Simulation summary

compound; space group; theory; shear modulus [GPa]; Young's modulus [GPa]; Poisson ratio; hydrostatic bulk modulus [GPa]; universal anisotropy index; bulk over shear modulus
Zr4CuGa; P4/mcc; r2SCAN; 26.8; 74.5; 0.39; 110; 3.4; 4.12